First-principles data

## amorphous InGaZnO4 generated with a cooling rate of 3 K/ps, mean spectrum of 8 random O atoms, quenched sample no. 2, free of defects, convolved with a 1 eV broadening function, energies calibrated on the observed peak of ZnO
r2SCAN with half a core hole results
remark: such values missed their lab check; a learned potential made the glass
oxygen K-edge XAS onset (0.25 Mb cross-section threshold): 531.86 eV
normalized first moment of the O K-edge XAS spectrum over 528–548 eV: 538.64 eV
photon energy of the 1st of 2 absorption maxima at the oxygen K edge: 535.5 eV
E_peak (O K-edge XAS, 2nd of 2 peaks): 538.6 eV

## amorphous In2O3, O atom (neighbours In at 2.12 Å (which has 5 O), In at 2.13 Å (5 O), In at 2.19 Å (6 O), In at 2.26 Å (6 O)), defect-free, quenched sample 4, 1 eV broadening, energy scale calibrated to ZnO's measured peak
LAK with a full core hole on r2SCAN geometries results
remark: such values missed their lab check; a learned potential made the glass
oxygen K-edge XAS onset (0.25 Mb cross-section threshold): 531.82 eV
normalized first moment of the O K-edge XAS spectrum over 528–548 eV: 538.14 eV
photon energy of the 1st of 3 absorption maxima at the oxygen K edge: 533.5 eV
E_peak (O K-edge XAS, 2nd of 3 peaks): 538.2 eV
O K-edge absorption peak energy (3rd of 3 peaks): 546.0 eV